the second transition state in the aqueous cleavage of the Si-N bond of Si(OH)3-NHSiH3 (a cluster model of silicon nitride) by acid hydrolysis with H3O⁺, 1 further explicit water, etchant at 1 mol/L, associative path; at this point: Si-N breaks and H transfer by B3LYP-D4/C-PCM -> silicon–nitrogen separation along the bond to the leaving group 2.675 Å, magnitude of the imaginary frequency ν‡ 192 1/cm
third intermediate in the aqueous cleavage of the Si-N bond of Si(NHSiH3)(NH2)2-NHSiH3 (a cluster model of silicon nitride) by two HF, 3 further explicit waters, etchant at 1 mol/L, its parts already together, associative path; at this point: adduct by B3LYP-D4/C-PCM -> silicon–nitrogen separation along the bond to the leaving group 1.819 Å